Within r2SCAN+rVV10 on rescaled r2SCAN geometries, I at a vacancy trap on the Ru sublattice of Al1 Ru1 [Pm-3m] (I next to 7 Ru and 7 Al, one Al atom moved from its own site to a site of Ru) (remark: not checked against measurements; the lowest interstitial has a host atom off its site, which may take a high barrier to reach; the small cell strains the interstitial, raising its energy) is found to have a vacancy trapping energy of interstitial iodine neglecting zero-point energy (positive when trapping is favorable) of 6.43 eV and an energy released when the vacancy captures an interstitial I atom (positive if exothermic, with r²SCAN zero-point correction) of 6.43 eV.
Within r2SCAN meta-GGA, I at a vacancy trap on the Si sublattice of Si1 Ti1 [Pnma] (I next to 7 Ti and 3 Si) (remark: not checked against measurements; the lowest interstitial has a host atom off its site, which may take a high barrier to reach; in the undisturbed crystal it would dissolve less, bind to vacancies much more strongly and perhaps move faster; the small cell strains the interstitial, raising its energy) is found to have a vacancy trapping energy of interstitial iodine neglecting zero-point energy (positive when trapping is favorable) of 6.68 eV and an Eb of interstitial I to the vacancy (with ZPE, Eb > 0 for attraction) of 6.68 eV.
Within r2SCAN meta-GGA, I trapped at a vacancy of Ni in Ni3Si [Pm-3m] (I next to 11 Ni and 1 Si, one Si atom moved from its own site to a site of Ni) (remark: not checked against measurements; the lowest interstitial has a host atom off its site, which may take a high barrier to reach; the whole cell distorts with the interstitial, so it may depend much on the cell's size; the small cell strains the interstitial, raising its energy) is found to have a vacancy trapping energy of interstitial iodine neglecting zero-point energy (positive when trapping is favorable) of 4.40 eV and an Eb of interstitial I to the vacancy (with ZPE, Eb > 0 for attraction) of 4.40 eV.